Simulation summary

Formula & System & Method & Remark & Thermochemical reaction threshold ΔE(0 K) [eV] \\
\hline
reaction ZrCl$_2$Br$_2$(g) + e⁻ → ZrClBr$_2$⁺(g) + Cl(g) + 2e⁻ & - & r²SCAN-D4//ωB97X-D3(BJ) & not checked against measurements & 12.58 \\
gas-phase dissociative ionization e⁻ + Ti(NEtMe)3 → Ti(NEtMe)2⁺ (rearranged) + NEtMe + 2 e⁻ & - & PBE0-D3(BJ)//ωB97X-D3(BJ) & not checked against measurements & 8.61 \\
dipolar dissociation (DD) channel e⁻ + WO(NH$_2$)$_2$ → [NH$_2$]⁻ + [WO(NH$_2$)]⁺ + e⁻ (gas phase) & - & ωB97M-V//ωB97X-D3(BJ) & not checked against measurements; a ground state's spin is unsure & 11.69 \\
reaction SeOF$_3$(g) + e⁻ → SeF$_3$⁺(g) + O(g) + 2e⁻ & - & r²SCAN-D4//ωB97X-D3(BJ) & not checked against measurements & 11.80 \\
the gas-phase ion-pair formation e⁻ + ZnMe(hfac) → Zn(hfac)⁻ + CH3⁺ + e⁻ & hfac: hexafluoroacetylacetonato & PBE0-D3(BJ)//ωB97X-D3(BJ) & not checked against measurements & 10.74 \\
reaction AlH$_2$(SH)(g) + e⁻ → AlH$_2$(g) + SH⁺(g) + 2e⁻ & - & CCSD(T)//ωB97X-D3(BJ) & not checked against measurements & 14.47 \\
gas-phase dissociative electron attachment e⁻ + RuCp(allyl)(CO) → Ru(allyl)(CO) + Cp⁻ & - & PBE0-D3(BJ)//ωB97X-D3(BJ) & not checked against measurements & 2.47 \\
gas-phase dissociative ionization e⁻ + Rh(thd)(CO) → Rh(thd)⁺ + CO + 2 e⁻ & thd: 2,2,6,6-tetramethyl-3,5-heptanedionato & PBE0-D3(BJ)//ωB97X-D3(BJ) & not checked against measurements & 9.03 \\
dipolar dissociation (DD) channel e⁻ + ZrCl(OH) → [OH]⁻ + [ZrCl]⁺ + e⁻ (gas phase) & - & PBE0-D3(BJ)//ωB97X-D3(BJ) & not checked against measurements; a ground state's spin is unsure & 10.55 \\
SeCl⁻ formation through loss of neutral SH in DEA to gaseous SeCl(SH) & - & B2GP-PLYP-D3(BJ)//ωB97X-D3(BJ) & not checked against measurements & -0.05 \\
gas-phase ion-pair formation e⁻ + [Cu(iPr-amd)]2 → Cu(iPr-amd)⁺ + Cu(iPr-amd)⁻ (rearranged) + e⁻ & iPr-amd: N,N'-diisopropylacetamidinato & B2GP-PLYP-D3(BJ)//ωB97X-D3(BJ) & not checked against measurements & 10.49 \\
the gas-phase ion-pair formation e⁻ + NbO(OMe)3 → NbO(OMe)2⁺ + OCH3⁻ + e⁻ & - & PBE0-D3(BJ)//ωB97X-D3(BJ) & not checked against measurements & 10.15 \\
reaction IrCl₃(OH)(g) + e⁻ → IrCl₃⁺(g) + OH(g) + 2e⁻ & - & B2GP-PLYP-D3(BJ)//ωB97X-D3(BJ) & not checked against measurements; a ground state's spin is unsure & 11.79 \\
HCN + H⁺ + 2e⁻ channel in the electron ionization of gas-phase HCNH & parent molecule: iminomethyl radical & r²SCAN-D4//ωB97X-D3(BJ) & not checked against measurements & 14.62 \\
gas-phase dissociative ionization e⁻ + SiF(OMe) → SiF + OCH3⁺ (rearranged) + 2 e⁻ & - & r²SCAN-D4//ωB97X-D3(BJ) & not checked against measurements & 12.18 \\
dissociative attachment process e + InClI → Cl⁻ + InI in the gas phase & - & CCSD(T)//ωB97X-D3(BJ) & not checked against measurements & -1.57 \\
dissociative electron attachment to gas-phase GeF$_2$(NH$_2$)$_2$ forming NH$_2$⁻ and GeF$_2$(NH$_2$) & - & B2GP-PLYP-D3(BJ)//ωB97X-D3(BJ) & not checked against measurements & 3.17 \\
gas-phase ion-pair formation e⁻ + MoCpH(CO)2 → MoCp(CO)2⁺ + H⁻ + e⁻ & - & r²SCAN-D4//ωB97X-D3(BJ) & not checked against measurements; a ground state's spin is unsure & 9.01 \\
SnCl$_3$⁻ formation through loss of neutral NC$_4$H$_8$ in DEA to gaseous SnCl$_3$(NC$_4$H$_8$) & ligand: pyrrolidino & PBE0-D3(BJ)//ωB97X-D3(BJ) & not checked against measurements & -1.69 \\
gas-phase ion-pair formation e⁻ + Al(EtCp)Me → AlMe⁺ + EtCp⁻ + e⁻ & - & PBE0-D3(BJ)//ωB97X-D3(BJ) & not checked against measurements & 8.11 \\
gas-phase dissociative ionization e⁻ + MoCl3(OtBu) → MoCl2(OtBu)⁺ + Cl + 2 e⁻ & - & B2GP-PLYP-D3(BJ)//ωB97X-D3(BJ) & not checked against measurements & 10.97 \\
the gas-phase dissociative electron attachment e⁻ + nPrOH → CH3CH2CH2O⁻ + H & parent molecule: 1-propanol & B2GP-PLYP-D3(BJ)//ωB97X-D3(BJ) & not checked against measurements & 2.64 \\
the gas-phase ion-pair formation e⁻ + Si(NMe2)3 → Si(NMe2)2⁺ + NMe2⁻ + e⁻ & - & PBE0-D3(BJ)//ωB97X-D3(BJ) & not checked against measurements & 8.98 \\
the gas-phase dissociative ionization e⁻ + TiF2(NH2) → TiF2⁺ + NH2 + 2 e⁻ & - & ωB97M-V//ωB97X-D3(BJ) & not checked against measurements & 11.91 \\
dissociative electron attachment to gas-phase MnI$_3$ yielding MnI$_2$⁻ + I & - & PBE0-D3(BJ)//ωB97X-D3(BJ) & not checked against measurements & -0.59 \\
dissociative attachment process e + SiH(SiH$_3$)$_2$ → H⁻ + Si(SiH$_3$)$_2$ in the gas phase & - & CCSD(T)//ωB97X-D3(BJ) & not checked against measurements & 2.35 \\
gas-phase dissociative electron attachment e⁻ + PCl2(OEt) → PCl2 + OEt⁻ & - & PBE0-D3(BJ)//ωB97X-D3(BJ) & not checked against measurements & 2.05 \\
F⁻ + MoHF$_3$⁺ ion-pair channel of gas-phase MoHF$_4$ under electron impact & - & CCSD(T)//ωB97X-D3(BJ) & not checked against measurements & 10.03 \\
dissociative electron attachment to gas-phase TaCl$_3$(OH) yielding TaCl$_2$(OH)⁻ + Cl & - & r²SCAN-D4//ωB97X-D3(BJ) & not checked against measurements & 3.54 \\
the gas-phase ion-pair formation e⁻ + NiCp → Ni⁺ + Cp⁻ + e⁻ & - & PBE0-D3(BJ)//ωB97X-D3(BJ) & not checked against measurements & 8.79 \\
gas-phase dissociative electron attachment e⁻ + LaCl2(NMe2) → LaCl(NMe2) + Cl⁻ & - & ωB97M-V//ωB97X-D3(BJ) & not checked against measurements & 1.87 \\
reaction SiCl$_2$(OH)(g) + e⁻ → SiCl(OH)⁺(g) + Cl(g) + 2e⁻ & - & PBE0-D3(BJ)//ωB97X-D3(BJ) & not checked against measurements & 12.14 \\